amorphous Sb₅₄Se₄₆ (at.%) / r2SCAN+rVV10 (remark: a learned potential made the glass; this method failed its lab check; its conductivities tend to be low) / thermal conductivity (Allen-Feldman, 600 K) 0.193 W/mK
amorphous MgAl2O4, Si on Al's site, mean over sites / r²SCAN (remark: the same calculation in HSE06 failed its lab check; a learned potential made the glass) / (+/0) thermodynamic transition level above the valence band edge 4.11 eV / (0/-) thermodynamic transition level above the valence band edge 3.41 eV / (+/-) thermodynamic transition level above the valence band edge 3.76 eV
amorphous Ti₅₃Cu₁₅Si₃₂ (at.%) / r²SCAN (remark: a learned potential made the glass; this method failed its lab check) / total thermal conductivity κ_tot at 600 K 7.90 W/mK
amorphous Si66H34 at 2.218 g/cm³ / r2SCAN+rVV10 (remark: a learned potential made the glass) / k_min(300 K) in the Cahill-Pohl model 1.2 W/mK / Cahill–Pohl κ_min(T → ∞) 1.5 W/mK / speed of sound (longitudinal) 7.24 km s⁻¹ / shear-wave velocity VS 4.05 km s⁻¹
amorphous Zr₅₄Cu₄₆ (at.%) / r²SCAN (remark: a learned potential made the glass) / ρKG(300 K) 171 μΩ cm
amorphous O₆₆.₆₇Si₁₆.₆₇Zr₁₆.₆₇, As_Si center, mean over sites / r²SCAN (remark: the same calculation in HSE06 failed its lab check; a learned potential made the glass) / (+/0) thermodynamic transition level above the valence band edge 2.97 eV / (0/-) thermodynamic transition level above the valence band edge 1.28 eV / (+/-) thermodynamic transition level above the valence band edge 2.13 eV
amorphous Al₂O₃–MgO–SrO (66.7 mol% Al₂O₃, 23.3 mol% MgO, 10 mol% SrO) / r2SCAN+rVV10 (remark: a learned potential made the glass; this method failed its lab check; its conductivities tend to be low) / kAF (T = 300 K) 1.36 W/mK / thermal diffusivity at 300 K 0.565 mm²/s
amorphous Ta₂O₅–HfO₂–ZrO₂–Al₂O₃ (26.6 mol% Ta₂O₅, 35.1 mol% HfO₂, 35.1 mol% ZrO₂, 3.2 mol% Al₂O₃) / r2SCAN+rVV10 (remark: a learned potential made the glass) / k_min(300 K) in the Cahill-Pohl model 0.90 W/mK / Cahill–Pohl κ_min(T → ∞) 0.99 W/mK / speed of sound (longitudinal) 4.71 km s⁻¹ / shear-wave velocity VS 2.47 km s⁻¹
amorphous Hf₀.₆₅Al₀.₂Si₀.₁₅O₀.₇₆N₀.₇₆ / r2SCAN+rVV10 (remark: a learned potential made the glass) / mass per unit volume 8.03 g/cm³
amorphous Ge34As26Se40 / r2SCAN+rVV10 (remark: a learned potential made the glass; this method failed its lab check; its conductivities tend to be low) / thermal conductivity (Allen-Feldman, 100 K) 0.160 W/mK / thermal conductivity (Allen-Feldman, 150 K) 0.172 W/mK / thermal conductivity (Allen-Feldman, 200 K) 0.177 W/mK / thermal conductivity (Allen-Feldman, 250 K) 0.179 W/mK / thermal conductivity (Allen-Feldman, 400 K) 0.182 W/mK / thermal conductivity (Allen-Feldman, 500 K) 0.183 W/mK
amorphous SnO₂-ZnO-In₂O₃ (molar ratio 45.5:40.9:13.6) / r2SCAN+rVV10 (remark: a learned potential made the glass) / cv (harmonic, 500 K) 0.463 J/g·K / cv (harmonic, 600 K) 0.476 J/g·K
amorphous Nb₂O₅–HfO₂–Y₂O₃–ZrO₂ (36.4 mol% Nb₂O₅, 39.4 mol% HfO₂, 15.2 mol% Y₂O₃, 9.1 mol% ZrO₂) / r2SCAN+rVV10 (remark: a learned potential made the glass; this method failed its lab check; its conductivities tend to be low) / thermal conductivity (Allen-Feldman, 100 K) 0.416 W/mK / thermal conductivity (Allen-Feldman, 150 K) 0.567 W/mK / thermal conductivity (Allen-Feldman, 200 K) 0.677 W/mK / thermal conductivity (Allen-Feldman, 250 K) 0.757 W/mK / thermal conductivity (Allen-Feldman, 400 K) 0.889 W/mK / thermal conductivity (Allen-Feldman, 500 K) 0.931 W/mK